Task: estimate the r2SCAN+rVV10 result for the reaction NiCp2 → C10H9Ni* + H* (by C-H scission; NiCp2 = bis(cyclopentadienyl)nickel) at a full inhibitor layer of aniline (bound by aniline → C6H6N* + ½ H2; 1.9 per nm²) on Ru(0001) (clean surface) (cell footprint 1.57 nm²) (remark: not checked against measurements; the top may be a constrained point on the way into the layer).
Answer: apparent activation energy relative to the separated reactants -0.62 eV and change in transition-state energy due to the inhibitor (inhibited − uninhibited, most favorable site on each) 3.12 eV

Task: estimate the r2SCAN+rVV10 result for the reaction HfCpCl3 → C5H4Cl3Hf* + H* (by C-H scission; HfCpCl3 = trichloro(cyclopentadienyl)hafnium) at a full inhibitor layer of butanethiol (bound by BuSH → C4H9S* + ½ H2; 6.1 per nm²), less one molecule per cell, on W(110) (clean surface) (cell footprint 1.48 nm²) (remark: not checked against measurements; the inhibitors move aside, over an unknown barrier; the reference layer relaxed to a lower form).
Answer: apparent activation energy relative to the separated reactants 0.66 eV, activation barrier from the adsorbed state 1.21 eV, change in transition-state energy due to the inhibitor (inhibited − uninhibited, most favorable site on each) 3.57 eV and E(adsorbed products) − E(separated reactants) -0.65 eV

Task: estimate the optB88-vdW//r2SCAN+rVV10 result for the reaction O-[C5H10F3Si]* + MoO2Cl2 → O-MoOCl2(O[C5H10F3Si])* at a full inhibitor layer of (dimethylamino)dimethyl(3,3,3-trifluoropropyl)silane (bound by SiMe2(C2H4CF3)(NMe2) + H* → SiC5H10F3* + C2H7N; 2.1 per nm²) on OH-terminated amorphous SiO2 (4.1 OH nm⁻²) (cell footprint 1.45 nm²) (remark: not checked against measurements; an unconfirmed saddle; one patch of a glass that a learned potential made; the slab has a lower form).
Answer: apparent activation energy relative to the separated reactants 1.25 eV and activation barrier from the adsorbed state 1.92 eV

Task: estimate the HSE06-D3(BJ)//r2SCAN+rVV10 result for the reaction O-H* + ZrCl4 → O-ZrCl3* + HCl at a full inhibitor layer of butanethiol (bound by BuSH + OH* → C4H9S* + H2O; 3.3 per nm²) on OH-terminated amorphous HfO2 (6.7 OH nm⁻²) (cell footprint 1.19 nm²) (remark: not checked against measurements; from a constrained structure, not a true saddle; one patch of a glass that a learned potential made).
Answer: apparent activation energy relative to the separated reactants -0.88 eV, activation barrier from the adsorbed state 0.83 eV and change in transition-state energy due to the inhibitor (inhibited − uninhibited, most favorable site on each) 0.98 eV

Q: What does rev-vdW-DF2//r2SCAN+rVV10 give for the reaction Ru(EtCp)(dmpd) → C14H19Ru* + H* (by C-H scission; Ru(EtCp)(dmpd) = (2,4-dimethylpentadienyl)(ethylcyclopentadienyl)ruthenium) at a full inhibitor layer of acetylacetone (enol) (bound by Hacac → C5H7O2* + ½ H2; 2.7 per nm²) on Cu(111) (clean surface) (cell footprint 1.48 nm²) (remark: not checked against measurements; an unconfirmed saddle; the inhibitors move aside, over an unknown barrier)?
A: The apparent activation energy relative to the separated reactants is 1.84 eV, the activation barrier from the adsorbed state is 2.41 eV and the change in transition-state energy due to the inhibitor (inhibited − uninhibited, most favorable site on each) is 1.51 eV.

Q: What does rev-vdW-DF2//r2SCAN+rVV10 give for the reaction [C6H5N]H* + MoO2(acac)2 → [C6H5N]MoO(OH)(acac)2* (MoO2(acac)2 = bis(acetylacetonato)dioxomolybdenum) at a full inhibitor layer of aniline (bound by aniline → C6H6N* + ½ H2; 4.5 per nm²) on pristine (100) surface of TiN (cell footprint 1.78 nm²) (remark: not checked against measurements; from a constrained structure, not a true saddle; its electronic state is in doubt)?
A: The apparent activation energy relative to the separated reactants is 4.77 eV and the activation barrier from the adsorbed state is 5.35 eV.

Task: estimate the r2SCAN+rVV10 result for the reaction MoO2Cl2 → MoO2Cl* + Cl* at a full inhibitor layer of 3-hexyne (bound by hexyne + H* → C6H11*; 2.8 per nm²) on model of the native oxide film on cobalt, wurtzite CoO(0001) with bridging OH at a surface density of 5.7 nm⁻² (cell footprint 1.40 nm²) (remark: not checked against measurements; from a constrained structure, not a true saddle; the top may be a constrained point on the way into the layer).
Answer: apparent activation energy relative to the separated reactants 0.78 eV and change in transition-state energy due to the inhibitor (inhibited − uninhibited, most favorable site on each) 3.26 eV

Q: What does r2SCAN+rVV10 give for the reaction MoO2Cl2 → MoO2Cl* + Cl* at a full inhibitor layer of bis(dimethylamino)dimethylsilane (bound by SiMe2(NMe2)2 → SiC4H12N* + C2H6N*; 1.3 per nm²) on bare cubic TaN(100), distorted (1.54 nm² cell) (remark: not checked against measurements; from a constrained structure, not a true saddle; its electronic state is in doubt; the ideal slab's distortion is peculiar to this cell)?
A: The apparent activation energy relative to the separated reactants is -6.02 eV and the change in transition-state energy due to the inhibitor (inhibited − uninhibited, most favorable site on each) is -0.09 eV.